Relaxed structures from a DFT study of NO adsorbed on Ru(0001) precovered with 4.9 C2H5 per nm²

They can include metastable forms and reference structures, such as a clean host or a free molecule. Learned potentials proposed many of the starting structures, and made any amorphous part.

A slab (C10H25NORu64), relaxed in rev-vdW-DF2 with the first 32 atoms held:
101
Lattice="10.8425 0 0 -5.4212 9.3898 0 0 0 22.5" pbc="T T F"
Ru 0 1.565 6
Ru 2.711 1.565 6
Ru 5.421 1.565 6
Ru 8.132 1.565 6
Ru -1.355 3.912 6
Ru 1.355 3.912 6
Ru 4.066 3.912 6
Ru 6.777 3.912 6
Ru -2.711 6.26 6
Ru 0 6.26 6
Ru 2.711 6.26 6
Ru 5.421 6.26 6
Ru -4.066 8.607 6
Ru -1.355 8.607 6
Ru 1.355 8.607 6
Ru 4.066 8.607 6
Ru 1.355 0.783 8.138
Ru 4.066 0.783 8.138
Ru 6.777 0.783 8.138
Ru 9.487 0.783 8.138
Ru 0 3.13 8.138
Ru 2.711 3.13 8.138
Ru 5.421 3.13 8.138
Ru 8.132 3.13 8.138
Ru -1.355 5.477 8.138
Ru 1.355 5.477 8.138
Ru 4.066 5.477 8.138
Ru 6.777 5.477 8.138
Ru -2.711 7.825 8.138
Ru 0 7.825 8.138
Ru 2.711 7.825 8.138
Ru 5.421 7.825 8.138
Ru 1.347 3.914 10.238
Ru 2.711 6.239 10.249
Ru 2.712 1.546 10.265
Ru 0.016 1.556 10.281
Ru 5.427 1.561 10.25
Ru 8.124 1.559 10.271
Ru -1.328 3.925 10.286
Ru 4.072 3.929 10.274
Ru 6.784 3.898 10.263
Ru 0.011 6.236 10.268
Ru -2.699 6.262 10.273
Ru 5.412 6.255 10.263
Ru -4.056 8.601 10.255
Ru -1.36 8.603 10.269
Ru 1.364 8.639 10.281
Ru 4.077 8.611 10.276
Ru 9.468 0.794 12.342
Ru 2.682 3.138 12.322
Ru 5.42 3.124 12.344
Ru 0.002 3.16 12.316
Ru 8.173 3.169 12.32
Ru -1.346 5.479 12.333
Ru 6.742 5.471 12.33
Ru 0.017 7.786 12.308
Ru 2.72 7.788 12.305
Ru 5.438 7.85 12.32
Ru 4.07 0.756 12.363
Ru 1.419 0.852 12.386
Ru 1.365 5.537 12.363
Ru 4.149 5.484 12.38
Ru -2.677 7.836 12.392
Ru 6.872 0.81 12.514
N 5.366 1.572 13.67
C 1.411 6.835 14.097
C 1.926 1.906 14.234
H 2.629 2.837 14.219
H 6.379 5.329 14.233
C 5.247 5.579 14.249
H 2.307 7.554 14.206
H 9.246 0.679 14.258
C 8.132 1.003 14.295
H 0.532 7.545 14.284
H 8.381 3.236 14.392
C -2.382 7.83 14.547
H 5.366 7.802 14.475
H 0.048 3.007 14.633
H -1.328 5.874 14.558
H 2.589 1.198 14.76
H 4.882 4.711 14.829
H -1.606 8.58 14.777
H 7.721 0.207 14.94
O 5.138 1.558 14.9
C 8.068 2.347 15.016
C 5.104 6.872 15.05
H -3.32 8.222 14.969
C 0.756 2.302 15.129
C -2.018 6.496 15.189
H 2.402 5.308 15.305
C 1.504 5.94 15.349
H 0.172 1.416 15.418
H 7.055 2.548 15.384
H 0.634 5.276 15.422
H -2.895 5.863 15.381
H 4.072 7.014 15.399
H 8.769 2.387 15.869
H 5.771 6.893 15.931
H 1.099 2.809 16.051
H -1.482 6.629 16.149
H 1.546 6.548 16.272

A slab (C10H25NORu64), relaxed in rev-vdW-DF2 with the first 32 atoms held:
101
Lattice="10.8425 0 0 -5.4212 9.3898 0 0 0 22.5" pbc="T T F"
Ru 0 1.565 6
Ru 2.711 1.565 6
Ru 5.421 1.565 6
Ru 8.132 1.565 6
Ru -1.355 3.912 6
Ru 1.355 3.912 6
Ru 4.066 3.912 6
Ru 6.777 3.912 6
Ru -2.711 6.26 6
Ru 0 6.26 6
Ru 2.711 6.26 6
Ru 5.421 6.26 6
Ru -4.066 8.607 6
Ru -1.355 8.607 6
Ru 1.355 8.607 6
Ru 4.066 8.607 6
Ru 1.355 0.783 8.138
Ru 4.066 0.783 8.138
Ru 6.777 0.783 8.138
Ru 9.487 0.783 8.138
Ru 0 3.13 8.138
Ru 2.711 3.13 8.138
Ru 5.421 3.13 8.138
Ru 8.132 3.13 8.138
Ru -1.355 5.477 8.138
Ru 1.355 5.477 8.138
Ru 4.066 5.477 8.138
Ru 6.777 5.477 8.138
Ru -2.711 7.825 8.138
Ru 0 7.825 8.138
Ru 2.711 7.825 8.138
Ru 5.421 7.825 8.138
Ru 5.41 1.566 10.242
Ru 5.43 6.245 10.238
Ru -1.344 8.624 10.238
Ru 0.011 1.561 10.294
Ru 2.712 1.554 10.292
Ru 8.117 1.567 10.266
Ru -1.352 3.92 10.263
Ru 1.353 3.908 10.27
Ru 4.082 3.916 10.273
Ru 6.781 3.915 10.266
Ru -2.705 6.24 10.274
Ru 0.013 6.249 10.273
Ru 2.73 6.25 10.281
Ru -4.079 8.598 10.279
Ru 1.357 8.604 10.26
Ru 4.088 8.596 10.266
Ru 9.426 0.825 12.317
Ru -0.025 3.132 12.337
Ru 2.745 3.105 12.331
Ru 1.403 5.483 12.336
Ru -2.683 7.815 12.308
Ru 0.007 7.837 12.315
Ru 2.721 7.833 12.301
Ru 1.354 0.723 12.362
Ru 4.087 0.739 12.374
Ru 6.825 0.744 12.353
Ru 5.39 3.097 12.377
Ru 8.139 3.147 12.359
Ru -1.294 5.458 12.381
Ru 4.006 5.464 12.379
Ru 6.75 5.51 12.395
Ru 5.45 7.848 12.388
N 6.749 3.905 13.64
C -1.308 8.779 14.069
C 2.902 5.158 14.244
H -2.168 8.031 14.212
H -0.395 8.079 14.199
H 1.189 0.192 14.329
C 7.822 0.643 14.271
H 8.895 1.039 14.281
H 1.815 5.505 14.327
C -5.005 8.726 14.331
H 2.666 2.91 14.372
H 0.126 3.363 14.384
C -1.082 5.254 14.526
H 2.833 7.872 14.495
H 4.934 9.229 14.699
H 7.311 1.456 14.819
H 3.421 5.941 14.824
O 6.729 3.883 14.889
H -2.073 5.51 14.934
H -0.363 6.008 14.882
H -1.546 3.185 15.044
C 3.037 3.811 14.95
C -0.685 3.866 15.005
H -3.699 7.109 15.108
C 2.385 8.728 15.059
H 4.087 3.604 15.204
H 1.365 8.427 15.334
C 4.111 0.222 15.367
H 3.18 0.801 15.449
H 4.948 0.934 15.38
C 6.278 7.719 15.402
H 5.46 7.009 15.599
H 2.426 3.769 15.872
H -0.22 3.878 16.011
H 2.984 8.792 15.987
H -1.236 8.963 16.258
H -4.323 8.226 16.355

A slab (C10H25NORu64), relaxed in rev-vdW-DF2 with the first 32 atoms held:
101
Lattice="10.8425 0 0 -5.4212 9.3898 0 0 0 22.5" pbc="T T F"
Ru 0 1.565 6
Ru 2.711 1.565 6
Ru 5.421 1.565 6
Ru 8.132 1.565 6
Ru -1.355 3.912 6
Ru 1.355 3.912 6
Ru 4.066 3.912 6
Ru 6.777 3.912 6
Ru -2.711 6.26 6
Ru 0 6.26 6
Ru 2.711 6.26 6
Ru 5.421 6.26 6
Ru -4.066 8.607 6
Ru -1.355 8.607 6
Ru 1.355 8.607 6
Ru 4.066 8.607 6
Ru 1.355 0.783 8.138
Ru 4.066 0.783 8.138
Ru 6.777 0.783 8.138
Ru 9.487 0.783 8.138
Ru 0 3.13 8.138
Ru 2.711 3.13 8.138
Ru 5.421 3.13 8.138
Ru 8.132 3.13 8.138
Ru -1.355 5.477 8.138
Ru 1.355 5.477 8.138
Ru 4.066 5.477 8.138
Ru 6.777 5.477 8.138
Ru -2.711 7.825 8.138
Ru 0 7.825 8.138
Ru 2.711 7.825 8.138
Ru 5.421 7.825 8.138
Ru 5.425 1.569 10.249
Ru 1.347 3.917 10.244
Ru 2.726 1.543 10.28
Ru 0.017 1.554 10.272
Ru 8.124 1.562 10.267
Ru -1.327 3.921 10.281
Ru 4.076 3.922 10.281
Ru 6.776 3.903 10.271
Ru 0.014 6.232 10.264
Ru 2.716 6.238 10.262
Ru -2.696 6.277 10.252
Ru 5.414 6.252 10.273
Ru -4.054 8.607 10.259
Ru -1.357 8.625 10.26
Ru 1.358 8.639 10.27
Ru 4.076 8.606 10.276
Ru 9.451 0.782 12.328
Ru 0.031 3.102 12.343
Ru 2.701 3.17 12.306
Ru 8.163 3.16 12.311
Ru -1.368 5.506 12.338
Ru 6.79 5.485 12.303
Ru 0.016 7.8 12.3
Ru 2.707 7.8 12.296
Ru 5.431 7.836 12.32
Ru 4.035 0.748 12.39
Ru 1.38 0.848 12.389
Ru 5.419 3.145 12.377
Ru 4.126 5.493 12.396
Ru 1.356 5.552 12.367
Ru -2.694 7.808 12.368
Ru 6.864 0.812 12.499
N 5.363 1.563 13.67
C -2.59 6.56 14.148
C 1.235 6.862 14.093
C 0.994 1.975 14.223
H -1.729 5.792 14.246
H 0.4 7.677 14.162
H 9.237 0.621 14.254
C 8.143 0.995 14.281
H 0.168 2.791 14.259
H 2.163 7.499 14.266
H 8.441 3.227 14.352
H 2.836 3.262 14.372
H 7.353 5.913 14.361
H 5.56 7.612 14.445
C 4.579 5.603 14.51
H 5.409 4.908 14.732
H 0.509 1.177 14.815
H 7.694 0.222 14.929
O 5.207 1.544 14.91
C 8.129 2.347 14.991
C 2.203 2.533 14.96
H 3.696 5.167 15
C 4.875 6.983 15.087
H 3.967 7.582 15.246
H 2.898 1.739 15.26
H 0.124 5.452 15.345
H -1.483 8.075 15.289
H 7.132 2.572 15.39
C 1.032 6.071 15.397
C -2.407 7.486 15.368
H -3.237 8.204 15.437
H 1.88 5.4 15.583
H 8.863 2.381 15.817
H 1.91 3.116 15.853
H 5.412 6.93 16.054
H 0.94 6.747 16.266
H -2.375 6.905 16.308

A slab (C10H25NORu64), relaxed in rev-vdW-DF2 with the first 32 atoms held:
101
Lattice="10.8425 0 0 -5.4212 9.3898 0 0 0 22.5" pbc="T T F"
Ru 0 1.565 6
Ru 2.711 1.565 6
Ru 5.421 1.565 6
Ru 8.132 1.565 6
Ru -1.355 3.912 6
Ru 1.355 3.912 6
Ru 4.066 3.912 6
Ru 6.777 3.912 6
Ru -2.711 6.26 6
Ru 0 6.26 6
Ru 2.711 6.26 6
Ru 5.421 6.26 6
Ru -4.066 8.607 6
Ru -1.355 8.607 6
Ru 1.355 8.607 6
Ru 4.066 8.607 6
Ru 1.355 0.783 8.138
Ru 4.066 0.783 8.138
Ru 6.777 0.783 8.138
Ru 9.487 0.783 8.138
Ru 0 3.13 8.138
Ru 2.711 3.13 8.138
Ru 5.421 3.13 8.138
Ru 8.132 3.13 8.138
Ru -1.355 5.477 8.138
Ru 1.355 5.477 8.138
Ru 4.066 5.477 8.138
Ru 6.777 5.477 8.138
Ru -2.711 7.825 8.138
Ru 0 7.825 8.138
Ru 2.711 7.825 8.138
Ru 5.421 7.825 8.138
Ru 1.365 3.898 10.245
Ru 5.448 6.247 10.236
Ru 0.013 1.569 10.259
Ru 2.712 1.562 10.272
Ru 5.426 1.562 10.255
Ru 8.116 1.557 10.275
Ru -1.337 3.916 10.284
Ru 4.083 3.897 10.262
Ru 6.786 3.905 10.267
Ru -2.693 6.246 10.274
Ru 0.007 6.264 10.265
Ru 2.714 6.258 10.263
Ru -4.069 8.614 10.269
Ru -1.327 8.606 10.266
Ru 1.344 8.621 10.289
Ru 4.08 8.602 10.269
Ru 9.479 0.776 12.32
Ru 0.035 3.124 12.333
Ru 8.16 3.188 12.331
Ru -1.36 5.478 12.322
Ru 1.369 5.453 12.309
Ru 4.109 5.462 12.319
Ru -2.712 7.843 12.32
Ru 2.708 7.819 12.293
Ru 5.423 7.787 12.319
Ru 1.427 0.732 12.365
Ru 4.061 0.786 12.385
Ru 5.427 3.148 12.367
Ru 2.671 3.168 12.364
Ru 6.753 5.467 12.391
Ru 0.02 7.761 12.396
Ru 6.895 0.792 12.519
N 5.42 1.603 13.668
C 1.565 3.867 14.088
C 5.546 6.108 14.066
H 9.342 0.572 14.189
H 1.299 4.986 14.202
H 4.435 5.761 14.178
H 5.423 7.248 14.217
H -2.887 8.198 14.23
C -3.153 9.326 14.207
C 8.214 0.872 14.272
H 0.54 3.369 14.268
H 3.229 0.402 14.517
H 8.386 3.092 14.466
C 0.237 7.592 14.54
H 1.296 7.322 14.726
H -0.85 5.667 14.75
H 7.856 0.024 14.883
O 5.218 1.625 14.903
H 0.106 8.617 14.925
C 8.189 2.168 15.078
H -5.065 8.945 15.234
C -0.68 6.626 15.29
C 1.29 0.114 15.383
H 2.803 2.566 15.371
C 2.398 3.585 15.355
H 3.261 4.266 15.389
H 6.122 4.504 15.416
C 6.184 5.601 15.373
H 7.245 5.882 15.43
H 1.016 1.171 15.505
H -1.674 7.066 15.459
H 7.215 2.309 15.562
H 8.982 2.182 15.848
H 1.8 3.743 16.27
H 5.667 6.014 16.258
H -0.268 6.355 16.281
H -3.672 9.165 16.33

A slab (C10H25Ru64), relaxed in rev-vdW-DF2 with the first 32 atoms held:
99
Lattice="10.8425 0 0 -5.4212 9.3898 0 0 0 22.5" pbc="T T F"
Ru 0 1.565 6
Ru 2.711 1.565 6
Ru 5.421 1.565 6
Ru 8.132 1.565 6
Ru -1.355 3.912 6
Ru 1.355 3.912 6
Ru 4.066 3.912 6
Ru 6.777 3.912 6
Ru -2.711 6.26 6
Ru 0 6.26 6
Ru 2.711 6.26 6
Ru 5.421 6.26 6
Ru -4.066 8.607 6
Ru -1.355 8.607 6
Ru 1.355 8.607 6
Ru 4.066 8.607 6
Ru 1.355 0.783 8.138
Ru 4.066 0.783 8.138
Ru 6.777 0.783 8.138
Ru 9.487 0.783 8.138
Ru 0 3.13 8.138
Ru 2.711 3.13 8.138
Ru 5.421 3.13 8.138
Ru 8.132 3.13 8.138
Ru -1.355 5.477 8.138
Ru 1.355 5.477 8.138
Ru 4.066 5.477 8.138
Ru 6.777 5.477 8.138
Ru -2.711 7.825 8.138
Ru 0 7.825 8.138
Ru 2.711 7.825 8.138
Ru 5.421 7.825 8.138
Ru 1.356 3.907 10.243
Ru 2.713 6.235 10.246
Ru 2.709 1.55 10.269
Ru 0.017 1.555 10.287
Ru 5.43 1.56 10.253
Ru 8.126 1.559 10.264
Ru -1.336 3.92 10.292
Ru 4.069 3.929 10.276
Ru 6.781 3.905 10.263
Ru 0.011 6.242 10.27
Ru -2.695 6.264 10.274
Ru 5.414 6.257 10.264
Ru -4.057 8.601 10.258
Ru -1.363 8.606 10.278
Ru 1.365 8.626 10.264
Ru 4.079 8.611 10.278
Ru 4.126 0.794 12.307
Ru 9.464 0.8 12.348
Ru 2.717 3.105 12.343
Ru 5.426 3.089 12.294
Ru -0.003 3.163 12.324
Ru 8.139 3.152 12.318
Ru -1.345 5.477 12.338
Ru 6.751 5.485 12.33
Ru 0.021 7.82 12.314
Ru 2.729 7.778 12.299
Ru 5.438 7.858 12.321
Ru 1.405 0.85 12.387
Ru 6.838 0.826 12.404
Ru 1.361 5.539 12.362
Ru 4.15 5.491 12.382
Ru -2.68 7.833 12.39
C 1.42 6.829 14.099
C 1.903 1.876 14.244
H 2.606 2.807 14.242
H 6.392 5.309 14.223
C 5.257 5.548 14.246
H 2.328 7.533 14.205
H 9.062 0.708 14.282
C 7.941 0.991 14.269
H 0.55 7.549 14.286
H 8.176 3.202 14.492
H 5.365 7.756 14.531
C -2.39 7.856 14.54
H 0.021 2.979 14.636
H -1.323 5.911 14.568
H -1.611 8.614 14.743
H 2.551 1.148 14.762
H 4.9 4.663 14.806
H 7.518 0.155 14.855
C 7.8 2.3 15.045
H -3.324 8.251 14.971
C 0.722 2.267 15.134
C 5.107 6.818 15.086
C -2.012 6.533 15.198
H 6.745 2.499 15.286
H 2.399 5.29 15.299
C 1.507 5.931 15.349
H 0.131 1.379 15.403
H 0.631 5.275 15.421
H -2.888 5.9 15.396
H 4.074 6.945 15.436
H 8.386 2.293 15.985
H 5.771 6.814 15.972
H 1.053 2.765 16.065
H -1.476 6.677 16.157
H 1.559 6.534 16.275
